DFT results

Formula  Symmetry  System  Theory  V/N [Å3/atom]
BaCaPb  Pnma  -  PET-OMat-S (machine-learned potential)  39.8
LaMn2Sn2N  Cmmm  -  PET-OMat-S (machine-learned potential)  18.8
cubic Li3Sn  Fm-3m  -  PBEsol  17.2
cubic IrNi7  Fm-3m  -  OFR2  11.0
hexagonal Cr3Ge  P6_3/mmc  -  r2SCAN  12.1
MnAl12  Im-3  -0.75% biaxial strain in the (001) plane  MACE-MPA-0 (machine-learned potential)  15.6
Ni3AgSn3  Cm  -  HSE06  17.2
trigonal Mg3HfRh8  P3m1  -  r2SCAN+rVV10+SOC  15.7